First-principles data

Q: What does DFT-PBEsol give for the (11-20) surface plane of MoAs (molybdenum monoarsenide) (P-6m2) (10.0 Å thick film)?
A: The surface energy σ is 2.11 J m⁻².

Task: estimate the r2SCAN+rVV10 result for the (001) surface of Sr2TcO4 (I4/mmm) (19.2 Å film) (remark: doubtful: it includes the strain energy of another functional's geometry).
Answer: surface energy σ 0.99 J m⁻²

Q: What does DFT-r2SCAN give for the (100) surface plane of SnTi3 (I4/mmm) (6.0 Å thick film)?
A: The surface energy σ is 1.75 J m⁻².

Q: What does DFT-r2SCAN give for the (100) surface plane of Sn6InNi4 (I-42m) (10.1 Å thick film)?
A: The surface energy σ is 0.75 J m⁻².

Q: What does DFT-HSE06 give for the (100) surface plane of CrMoW (P4/nmm) (9.1 Å thick film) (remark: doubtful: it includes the strain energy of another functional's geometry)?
A: The surface energy σ is 3.81 J m⁻².

Q: What does DFT (LDA) give for the (010) surface of CoPTe (P21/c) (11.5 Å film) (remark: doubtful: it includes the strain energy of another functional's geometry)?
A: The surface energy σ is 1.35 J m⁻².

Q: What does DFT-r2SCAN give for the (010) surface of CsBC2F8 (P21/m) (3.8 Å film)?
A: The surface energy σ is 0.11 J m⁻².

Task: estimate the PET-MAD-S 1.6 (machine-learned potential) result for the (100) surface plane of Na2FrP (Pmmn) (9.9 Å thick film).
Answer: surface energy σ 0.36 J m⁻²

Task: estimate the DFT-r2SCAN result for the (010) surface plane of PdIrSi2 (Pmc21) (6.1 Å thick film).
Answer: surface energy σ 1.99 J m⁻²

Q: What does DFT-HSE06 give for the (10-10) surface plane of kotulskite (palladium monotelluride) (10.8 Å thick film) (remark: doubtful: it includes the strain energy of another functional's geometry)?
A: The surface energy σ is 0.40 J m⁻².

Task: estimate the OFR2 result for the (11-20) surface plane of Zn4Pd2Pt3 (P-3m1) (8.5 Å thick film) (remark: doubtful: it includes the strain energy of another functional's geometry).
Answer: surface energy σ 1.49 J m⁻²

Q: What does DFT-PBEsol give for the (010) surface plane of Pt5W (Cmmm) (11.7 Å thick film)?
A: The surface energy σ is 1.94 J m⁻².

Task: estimate the SevenNet-l3i5 (machine-learned potential) result for the (010) surface plane of Co2MoTi3Si3 (Amm2) (16.1 Å thick film).
Answer: surface energy σ 2.23 J m⁻²

Task: estimate the DFT-r2SCAN result for the (010) surface of In2PAs (Cm) (4.2 Å film).
Answer: surface energy σ 0.52 J m⁻²

Q: What does DFT-PBEsol give for the (100) surface plane of AgVZr (P4/nmm) (10.7 Å thick film)?
A: The surface energy σ is 1.96 J m⁻².

Q: What does DFT-HSE06 give for the (110) surface plane of Zr5C2N3 (I4/mmm) (4.6 Å thick film) (remark: doubtful: it includes the strain energy of another functional's geometry)?
A: The surface energy σ is 1.70 J m⁻².